DFT results

Task: estimate the HSE12 result for Mg3Y (space group Pm-3m, cubic) (remark: without LO-TO splitting).
Answer: highest Γ-point phonon frequency 227 cm-1

Q: What does SevenNet-l3i5 (machine-learned potential) give for CdHfAs2 (space group R-3m, rhombohedral) (remark: without LO-TO splitting)?
A: The highest Γ-point phonon frequency is 189 cm-1.

Task: estimate the DFT-r2SCAN result for Sc3Ti3Ru2Al4 (space group I4/mmm, tetragonal) (+2.25% shear strain between [100] and [001]) (remark: without LO-TO splitting).
Answer: highest Γ-point phonon frequency 363 cm-1

Task: estimate the AM05 result for AuIn2 (space group Fm-3m) (-1.6% uniaxial strain along [111]) (remark: without LO-TO splitting).
Answer: highest Γ-point phonon frequency 137 cm-1